Calculated properties

orthorhombic CaAuIn2 [Cmcm], strontium incorporated on the calcium sublattice (Sr(Ca)), sublattice concentration 1/8 by HSE06 hybrid DFT => substitution energy 0.1 eV
tetragonal Ni8Cu(110) [I4/mmm], t_film = 15.6 Å by DFT (PBEsol) => surface energy 2.7 J/m2
hexagonal Sc3Cu2Zn3 [P-62m] by HSE06 hybrid DFT => density of states within about 0.4 eV of the Fermi level 0.607 states/eV per atom
triclinic LiMgRh2Zn2 [P1] by HSE06 hybrid DFT => computed band gap 0.0 eV
Ti3TaC2As2 [P3m1], N substituting for C (next to 6 Ti), 1 in 8 by r2SCAN meta-GGA => density of states within about 0.4 eV of the Fermi level 0.409 states/eV per atom
rhombohedral CsHSe [R3m] by r2SCAN meta-GGA => elastic Debye temperature 108.5 K
VMnCoSi [F-43m], (110) surface, 7.9 Å film by DFT (PBEsol) => work function 4.7 eV
In5Al3Sb8 [Cm], neutral Sb interstitial, 48-atom cell, from the pure elements by DFT-LDA (remark: doubtful: it includes the strain energy of another functional's geometry) => formation energy 2.1 eV
tetragonal Mg3MnO4(100) [I4/mmm], t_film = 10.6 Å by r2SCAN+rVV10 (remark: not the ground state) => electron affinity 1.8 eV
hexagonal NbWIr6 [P-6m2], manganese incorporated on the tungsten sublattice (Mn(W)), sublattice concentration 1/6 by r2SCAN+rVV10 (remark: doubtful: it includes the strain energy of another functional's geometry) => substitution energy 0.5 eV
MgCdO2 [Pmmn] by r2SCAN+D3(BJ) => formation energy -2.1 eV/atom
tetragonal ordered SnS0.2Se0.8(110) [I4/mmm], t_film = 11.8 Å by r2SCAN meta-GGA => mean distance to the nearest neighbour 2.709 Å, distance between the film's outermost nuclei 9.080 Å, shortest distance between two atoms 2.567 Å